Computed values

With PBEsol, we obtain for the (11-20) face of Cd₂NF (space group R-3m, #166) (6.9 Å film) an E_surf of 0.97 J m⁻².
With r2SCAN+rVV10, we obtain for W₃NbS₃Se₅ (space group Pm, #6) an electronic density of states near the Fermi level (within about 0.4 eV) of 0.230 states/eV per atom.
With PBEsol, we obtain for the (001) face of YbSi (space group Cmcm, #63) (9.6 Å film) (remark: 4f levels left out) a theoretical bandgap of 0.00 eV.
Calculations on the (010) face of TiZrHfN₃ (space group Imm2, #44) (6.7 Å film) with PBEsol yield a work function Φ of 2.59 eV.
Calculations on the (11-20) face of delafossite CuLaO₂ (space group R-3m, #166) (9.6 Å film) with PBEsol yield an electron affinity of 1.55 eV.
Calculations on the (010) face of Zn₂Li₃SbO₆ (space group C2/m, #12) (9.0 Å film) with PET-MAD-S 1.6+D3(BJ) (machine-learned potential) yield an E_surf of 1.40 J m⁻².
With PBE+D3, we obtain for the (11-20) surface of Ga2AlSbAs2 (space group P3m1) (8.3 Å film) (remark: doubtful: it includes the strain energy of another functional's geometry) an E_surf of 0.67 J m⁻².
With PBE, we obtain for the (010) surface of SrGa2Al2 (space group Imm2) (6.7 Å film) an electronic density of states near the Fermi level (within about 0.2 eV) of 0.517 states/eV per atom.
Calculations on the (0001) face of quartz (silica) (space group P3₂21, #154) (7.3 Å film) with r2SCAN+rVV10 yield a theoretical bandgap of 3.96 eV. Experiment gives bulk SiO2 (quartz, P3121) a band gap of 9.0 eV (approximate).
With LDA, we obtain for a sheet of MoTaS₂Te₂ (space group Cm, #8) (2 layers) an electronic density of states near the Fermi level (within about 0.2 eV) of 0.727 states/eV per atom.
Calculations on the (0001) face of alpha-gallium oxide (4.5 Å film) with rSCAN yield an electron affinity of 3.55 eV. In experiments on Ga2O3 (C2/m), the electron affinity is 4 eV (approximate).
Calculations on a neutral Si-on-Ge antisite (6-fold site) in SnGe4SiN8 (space group C2/m) (28-atom cell, from the pure elements) with LDA (remark: doubtful: it includes the strain energy of another functional's geometry) yield a formation energy E_f of -2.58 eV.
With HSE06, we obtain for the (010) surface of PdCdO3 (space group Cc) (21.3 Å film) a theoretical bandgap of 0.17 eV.
Calculations on a (0001) film of Rh (rhodium) (about 11 Å thick) with PBE yield an electronic density of states near the Fermi level (within about 0.2 eV) of 1.677 states/eV per atom.
With LDA, we obtain for P incorporated on the O sublattice (next to 2 Nb) in NbTaO₅ (space group P2/m, #10) (1 in 20) (remark: doubtful: it includes the strain energy of another functional's geometry) a ΔE_sub of 7.56 eV.
With r2SCAN, we obtain for a neutral Se-on-Te antisite in PtSeTe (space group P3m1, #156) (27-atom cell) an electronic density of states near the Fermi level (within about 0.4 eV) of 0.279 states/eV per atom.
With PBE+D3(BJ), we obtain for a neutral W-on-Mo antisite (site 1 of 2) in W2Mo2Se7Te (space group P3m1) (36-atom cell) a mean outward relaxation of the nearest neighbours around the defect of 0.002 Å and a max. displacement of host atoms of 0.004 Å.
Calculations on the (010) face of VTi₂CN₂ (space group Immm, #71) (6.2 Å film) with PBEsol yield an E_surf of 1.55 J m⁻².
With r2SCAN, we obtain for a (110) film of AlSb (aluminum antimonide) (about 9 Å thick, with N for the outermost Sb) (remark: doubtful) a work function Φ of 4.82 eV.
With rigid-ion Morse (force field), we obtain for cubic perovskite strontium zirconate a longitudinal sound velocity v_l (polycrystalline) of 7.771 km s⁻¹, a v_t (polycrystal) of 4.390 km s⁻¹ and a Θ_D (elastic) of 597.7 K.
Calculations on the (010) surface of NaCoF4 (space group Cmmm) (10.7 Å film) with PBEsol yield a mean nearest-neighbour (NN) spacing of 1.957 Å, a vertical distance between the film's topmost and bottommost nuclei of 9.739 Å and a shortest interatomic distance of 1.815 Å.
With GFN1-xTB (tight binding), we obtain for ordered Sn₀.₂₅Si₀.₇₅ (space group Fmm2, #42) a bulk elastic modulus of 76 GPa.
Calculations on CdMg₃CaO₅ (space group Imm2, #44) with PBEsol yield a V/N of 11.1 Å3/atom.
Calculations on Mo substituting for W (site 4 of 4) in W4S5Te3 (space group P3m1) (1 in 12) with PBE+D3(BJ) yield a unit-cell parameter a of 3.270 Å, a lattice constant c of 25.44 Å, a ⟨d⟩ from the doped site to its 6 NNs of 2.436 Å and a change in cell volume per atom of -0.048 %.
Calculations on ordered Ba₀.₇₅Sr₀.₂₅F₂ (space group Pm-3m, #221) with PBEsol yield a low-frequency dielectric constant of 8.2.
Calculations on CsTiI3 (space group Pm-3m) with SevenNet-l3i5 (machine-learned potential) yield a bulk elastic modulus of 19 GPa.
Calculations on P incorporated on the O sublattice (site 1 of 4) in orthorhombic lanthanum tantalate (6.25% P) with PBEsol yield a total spin magnetic moment of the cell of 1 Bohr magnetons and a maximum atom-resolved spin moment of 0.287 Bohr magnetons.
Calculations on NiPtGeSi (space group Pmc2₁, #26) with LDA yield an electronic density of states near the Fermi level (within about 0.2 eV) of 0.240 states/eV per atom.
Calculations on the (010) face of Al₆TaTi (space group C2/m, #12) (9.5 Å film) with PBEsol yield an electronic density of states near the Fermi level (within about 0.2 eV) of 0.586 states/eV per atom.
With EAM (force field), we obtain for Cu₂NiCo₂ (space group Immm, #71) (remark: without LO-TO splitting) a highest optical phonon frequency at Γ of 292 cm^-1.
Calculations on HfZrMo4 (space group F-43m) with PBE yield an electronic density of states near the Fermi level (within about 0.4 eV) of 0.600 states/eV per atom.
With PBEsol, we obtain for the (010) face of GaIn₂Sb₂As (space group Cm, #8) (4.5 Å film) an ionisation energy of 4.85 eV.